Calculated properties

Calculations on KSiBO4 (space group P31c) with r2SCAN yield an enthalpy of formation of -2.72 eV/atom.

With our DFT code (PBEsol), we obtain for HfO2: monoclinic HfO2 with 2 Al and 2 H added, and 2 Hf and 1 O removed, in charge state +2, structure f37861 an energy change from the start of 0.17 eV.

Calculations on BaP3 (space group C2/m) with HSE06 yield a theoretical direct band gap of 0.56 eV.

With r2SCAN, we obtain for PbAs2O6 (space group P6_3/mcm) an enthalpy of formation of -1.39 eV/atom.

With r2SCAN, we obtain for ZrOSe (space group P4/nmm) a net magnetization of 0.00 μ_B/atom.

With r2SCAN-D4, we obtain for Ag on framework B in siliceous CHA zeolite with 1 Ge a CO binding energy (BE) of 94.8 kJ/mol, a CO2 binding energy (BE) of 39.6 kJ/mol, a density of 1.85 g/cm^3 and a maximum diameter of a sphere that can diffuse through of 3.1 angstrom.

With r2SCAN, we obtain for SmNiPdP2 (space group I-4m2) an enthalpy of formation of -1.02 eV/atom.

With VASP (PBEsol), we obtain for the Y-segregated Σ5(210) GB in Cu a separation work of 2.85 J/m2, a segregation energy E_seg of -1.62 eV per solute, a segregation energy E_seg of the most weakly bound solute atom of -1.62 eV and a GB expansion of 1.07 angstrom.

With r2SCAN+rVV10, we obtain for Pb5Cr2V2O16 (space group C2) an enthalpy of formation of -1.91 eV/atom.

Calculations on Ta2TcRhAs2 (space group P21/m) with r2SCAN yield a density of 12.83 g/cm^3, a ΔE vs. competing phases of 148 meV per atom, an atomization energy per atom of 5.98 eV/atom and an electronic DOS g(E_F) of 0.30 per eV per atom.

Calculations on InP: InP with 2 N added, and 2 In and 1 P removed, structure 3cb747 with our DFT code (PBEsol) yield an energy change from the start of -0.08 eV.

Calculations on GaAs grown at 800 °C with anion share 0.55, incorporating 10% GaP and 10^15.4 beryllium atoms per cm³ with VASP (PBEsol) yield a log10 of the hole concentration in cm⁻³ of 15.99, a log10(compensating charge concentration [cm^-3]) of 13.46 and a supersaturation expressed as a chemical potential difference of -1.59 eV.